First-principles data

[r²SCAN, for the best-conducting or the mean polarisation] Zr5BN4 (I4/m, No. 87) (remark: above a zero of ε1 at 2.19 eV that is too damped to count): energy of the lowest plasmon for the best-conducting or the mean polarisation = 14.35 eV
[r²SCAN's bands fitted to HSE06's (with spin-orbit coupling)] ThK2S3 (C2/m, No. 12), temperature: 600, bands: hse06, doping: 19: band gap of the bands used, in HSE06 with spin-orbit coupling, negative for an overlap = 3.92 eV
[G0W0@r²SCAN] skutterudite Co4KSb12: lifetime of electrons at 2 eV by G0W0 = 8.9 fs, inelastic mean free path of electrons at 2 eV by G0W0 = 3.6 nm, inelastic mean free path of electrons at 5 eV by G0W0 = 1.3 nm, lifetime of holes at 2 eV by G0W0 = 9.7 fs, inelastic mean free path of holes at 2 eV by G0W0 = 1.4 nm
[r2SCAN] BaSr2O3 (P-3m1): shear modulus = 50 GPa, Young's modulus = 126 GPa
[r2SCAN] Au2PdY (Pmmn, No. 59), (100) slab: surface energy = 1.11 J/m²
[r2SCAN] ZrHf2N4 (Cmcm, No. 63): lattice thermal conductivity in its best direction at 300 K by the Boltzmann equation in r2SCAN = 19.64 W/(m K)
[Boltzmann equation in r²SCAN, with Cd's mass set to 24.3] Ga10CdO16 (R3m, No. 160), temperature: 300, grain: 20, mass of: Cd, mass: 24.3: share of the lattice thermal conductivity that is tunnelling between modes at 300 K by the Boltzmann equation in r2SCAN, with one element's mass changed = 10.38 %, share of the heat-carrying phonons' scattering that is by four-phonon collisions at 300 K by the Boltzmann equation in r2SCAN, with one element's mass changed = 6.4 %, free path beyond which half of the heat is carried at 300 K by the Boltzmann equation in r2SCAN, with one element's mass changed = 69.3 nm, lattice thermal conductivity along a at 300 K by the Boltzmann equation in r2SCAN, with one element's mass changed = 7.37 W/(m K), lattice thermal conductivity along b at 300 K by the Boltzmann equation in r2SCAN, with one element's mass changed = 7.37 W/(m K), lattice thermal conductivity along c at 300 K by the Boltzmann equation in r2SCAN, with one element's mass changed = 9.02 W/(m K)
[HSE06] NdSeF (P4/nmm, No. 129) (remark: 4f levels left out): theoretical band gap = 1.72 eV